Simulation summary

According to PBEsol, HfScN2 (space group P4/mmm) has a volume of 11.2 Å³/atom.
At the PBE level, B20 cobalt monosilicide (space group P213) (remark: doubtful: it includes the strain energy of another functional's geometry) shows a formation energy from the elements of -0.58 eV/atom. Measurements on it find a formation enthalpy of -100 kJ/mol (298 K).
At the GFN1-xTB (tight binding) level, Si2CGe (space group R3m) shows a N(E) within ~0.4 eV of EF of 0.106 states/eV per atom.
At the PBEsol level, CoNi3Al4 (space group Im-3m) shows a Poisson's ratio νH in the Hill approximation of 0.315, an isotropic aggregate VP of 6.690 km s⁻¹, a transverse sound velocity vt of the polycrystalline aggregate of 3.479 km s⁻¹ and a Debye temperature from elastic wave velocities of 511.6 K.